Calculations on H₂ on O-precovered Ru(101̄5) (11.8 O/nm²) (in-plane cell area 1.35 nm²) with rev-vdW-DF2 (remark: the search may have missed a lower arrangement of the layer) yield a minimum adsorbate–surface H–Ru distance of 1.80 Å and an intra-adsorbate H–H bond length of 0.86 Å.